Calculated properties

Task: estimate the rev-vdW-DF2 result for Al(C2H5)3 adsorbed on Al/Ni-terminated NiAl(110) precovered with 2.4 dmap per nm² (1.64 nm² cell, dmap: 1-dimethylamino-2-propoxide) (remark: this method missed its lab check on clean surfaces; it may split as it lands; the layer has a lower arrangement that the search missed).
Answer: energy of adsorption (negative = exothermic) -0.55 eV

Task: estimate the RPBE//rev-vdW-DF2 result for HCOOH adsorbed on Ru(0001) precovered with 3.1 Me-amd per nm² (1.59 nm² cell, Me-amd: N,N'-dimethylacetamidinate) (remark: the same calculation in rev-vdW-DF2 missed its lab check on clean surfaces).
Answer: energy of adsorption (negative = exothermic) 0.52 eV

Q: What does optB88-vdW//rev-vdW-DF2 give for MoCp2Cl2 adsorbed on Mo(110) precovered with 3.4 C2H5 per nm² (slab cell with a surface area of 1.75 nm²) (remark: the same calculation in rev-vdW-DF2 missed its lab check on clean surfaces; an adsorbed state may be short-lived; it may split as it lands)?
A: The energy of adsorption (negative = exothermic) is -2.38 eV and the ΔE_ads relative to the clean surface (positive = weaker adsorption) is 0.71 eV.

Q: What does optB88-vdW//rev-vdW-DF2 give for NH3 on the (111) surface of rhodium precovered with 9.9 CO species per nm² (slab cell with a surface area of 1.01 nm²) (remark: the same calculation in rev-vdW-DF2 missed its lab check on clean surfaces)?
A: The energy of adsorption (negative = exothermic) is -1.53 eV and the ΔE_ads relative to the clean surface (positive = weaker adsorption) is -0.40 eV.

Task: estimate the rev-vdW-DF2 result for O2* on Cl-precovered Ir(111), 7.8 Cl nm⁻² (slab cell with a surface area of 1.03 nm²) (remark: this method missed its lab check on clean surfaces; the layer rearranges into a higher form than its reference, and a lower one may exist; the search may have missed a lower arrangement of the layer).
Answer: energy of adsorption (negative = exothermic) -0.92 eV and ΔE_ads relative to the clean surface (positive = weaker adsorption) 0.67 eV

Task: estimate the r2SCAN+rVV10 result for EtOH adsorbed on β-Si3N4(0001) with 6.0 Si-H and 6.0 NH per nm² (0.67 intact molecules per nm²) (remark: not checked against measurements).
Answer: adsorption energy, defined as E(adsorbate/surface) − E(surface) − E(free adsorbate) -0.54 eV

Task: estimate the rev-vdW-DF2//r2SCAN+rVV10 result for pyridine adsorbed on clean GaP(110) (0.80 intact molecules per nm²) (remark: the same calculation in r2SCAN+rVV10 missed its lab check).
Answer: adsorption energy, defined as E(adsorbate/surface) − E(surface) − E(free adsorbate) -1.27 eV

Task: estimate the r2SCAN+rVV10//rev-vdW-DF2 result for HBr* on Al/Sc-terminated Al3Sc(111) precovered with 8.6 Br*/nm² (slab cell with a surface area of 1.16 nm²) (remark: the same calculation in rev-vdW-DF2 missed its lab check on clean surfaces).
Answer: energy of adsorption (negative = exothermic) -0.22 eV